| formula | space group | functional | remark | density of states N(E) averaged over approximately EF ± 0.4 eV [states/eV per atom] |
|---|---|---|---|---|
| MoTiSnS5Se | No. 8 | SCAN | - | 0.434 |
| ordered K0.5Rb0.5F2 | No. 65 | DFT (PBEsol) | doubtful: the average over energy may be far from the value at the Fermi level itself, and can even change the other way | 0.880 |